Calculated properties

NdSe2 (P21/c), (100) surface; DFT (r2SCAN); Ead (intact H₂, r2SCAN) -0.12 eV
orthorhombic Zn₂BaAs₂(001) surface; DFT (r2SCAN); Ead (intact H₂, r2SCAN) -0.09 eV
dysprosium diselenide(001) surface (P4/nmm); DFT (r2SCAN); Ead (intact H₂, r2SCAN) -0.10 eV
Zn₃LaAs₃(100) surface (Pnma); DFT (r2SCAN); Ead (intact H₂, r2SCAN) -0.10 eV
Zn₂HgMgS₄(102) surface (I4̄2m); DFT (r2SCAN); Ead (intact H₂, r2SCAN) -0.15 eV
calcium titanium trioxide(011̄2) surface (R3̄); DFT (r2SCAN); Ead (intact H₂, r2SCAN) -0.13 eV
tetragonal tungsten silicide(110) surface; DFT (r2SCAN); Ead (intact H₂, r2SCAN) -0.74 eV
V₂Ta₂BaO₁₁(0001) surface (R3̄m); DFT (r2SCAN); Ead (intact H₂, r2SCAN) -0.11 eV
Ag₃Mg₉Sr(021) surface (C2/m); DFT (r2SCAN); Ead (intact H₂, r2SCAN) -0.06 eV
cubic Laves phase Rh₂Y(311) surface; DFT (r2SCAN); Ead (intact H₂, r2SCAN) -0.16 eV
fcc nickel(111) surface; DFT (r2SCAN); Ead (intact H₂, r2SCAN) -0.23 eV
Sc₃SbTe₂(100) surface (Immm); DFT (r2SCAN); Ead (intact H₂, r2SCAN) -0.23 eV
SbTeO₃Cl(100) surface (Pnma); DFT (r2SCAN); Ead (intact H₂, r2SCAN) -0.06 eV
Zr₄YN₄(310) surface (I4/m); DFT (r2SCAN); Ead (intact H₂, r2SCAN) -0.19 eV
GdAlO3 perovskite (Pnma), (121) surface; DFT (r2SCAN); Ead (intact H₂, r2SCAN) -0.09 eV
Fe₂Ca₃O₇(100) surface (Cmc2₁); DFT (r2SCAN); Ead (intact H₂, r2SCAN) -0.09 eV